DFT results

Sc4AuAl3 (P4/mmm) by r²SCAN → enthalpy of formation -0.56 eV atom⁻¹
FeNiO6Sr2 (No. 225) by r2SCAN+U → enthalpy of formation -1.99 eV atom⁻¹
Ce2Na3PbS6 (No. 12) by r²SCAN → enthalpy of formation -1.71 eV atom⁻¹
AgBr5U (No. 15) by r2SCAN+rVV10 → enthalpy of formation -1.22 eV atom⁻¹